Zn(C₂H₅)₂_ads → Zn(C₂H₅)_ads + C₂H₅_ads on the Rh(111) slab (areal density of preadsorbed C₂H₅ = 5.0 nm⁻²) (periodic surface cell of 1.01 square nanometres) was studied in harmonic transition-state theory on optB88-vdW//rev-vdW-DF2 (remark: the same calculation in rev-vdW-DF2 missed its lab check on clean surfaces' barriers; the saddle has no imaginary mode on a rigid slab; getting through the layer probably has a higher barrier; the saddle is mainly another motion than the bond's breaking; may be too fast, as any rise to the separated fragments isn't counted), where its log10 of the reaction probability per collision from the gas (300 °C, if the layer doesn't block it) equals -2.1.

Within harmonic transition-state theory on optB88-vdW//rev-vdW-DF2, the reaction RuCp2* → Ru(Cp)* + (Cp)* on Ru(10-15) precovered with 11.8 H per nm² (periodic surface cell of 1.69 square nanometres) (remark: the same calculation in rev-vdW-DF2 missed its lab check on clean surfaces' barriers; may be too fast, as any rise to the separated fragments isn't counted) is found to have a log10 of the reaction probability per collision from the gas (300 °C, if the layer doesn't block it) of 0.0.

the reaction N2H4* → 2 NH2* on Mo(110) precovered with 1.1 PhMe per nm² (periodic surface cell of 1.75 square nanometres) was studied in harmonic transition-state theory on r2SCAN+rVV10//rev-vdW-DF2 (remark: the same calculation in rev-vdW-DF2 missed its lab check on clean surfaces' barriers; any barrier to entering the layer is left out), where its log10 of the reaction probability per collision from the gas (300 °C, if the layer doesn't block it) equals 0.0.

Within harmonic transition-state theory on RPBE//rev-vdW-DF2, CH₃CH₂I* → CH₂CH₂I* + H* on Ir(111) precovered with 11.6 F/nm² (periodic surface cell of 1.03 square nanometres) (remark: any barrier to entering the layer is left out) is found to have a log10 of the reaction probability per collision from the gas (300 °C, if the layer doesn't block it) of -8.1.

the reaction Al(acac)I2* → AlI2* + acac* on Al/Cu-terminated θ-CuAl2(101) (acac: acetylacetonate) was studied in harmonic transition-state theory on RPBE//rev-vdW-DF2 (remark: the path may rise further; only an estimate, as no saddle converged), where its log10 of the reaction probability per collision from the gas (300 °C) equals -13.7.

Co(CH₂CHCH₂)(CO)₃* → Co(CH₂CHCH)(CO)₃* + H* on Co/Si-terminated CoSi(100) with 15.4 H/nm² preadsorbed (periodic surface cell of 1.56 square nanometres) was studied in harmonic transition-state theory on optB88-vdW//rev-vdW-DF2 (remark: the same calculation in rev-vdW-DF2 missed its lab check on clean surfaces' barriers; may be too fast, as any rise to the separated fragments isn't counted), where its log10 of the reaction probability per collision from the gas (300 °C, if the layer doesn't block it) equals -6.0.

the surface reaction Si₃H₈_ad → SiH₃SiH₂SiH₂_ad + H_ad on Si-terminated MoSi₂(112) (tetragonal phase) in the presence of 14.5 coadsorbed F per nm² (periodic surface cell of 1.24 square nanometres) was studied in harmonic transition-state theory on rev-vdW-DF2 (remark: this method missed its lab check on clean surfaces' barriers; the layer has a lower arrangement that the search missed; the barrier may be far too high, as the path may not begin at the reactant's lowest pose; the surface itself rearranges; counts from the reactant's rearranged layer; the top may be too high, as its layer is in a higher form than the reactant's; may include a further rebuilding of the surface), where its log10 of the reaction probability per collision from the gas (300 °C, if the layer doesn't block it) equals -15.0.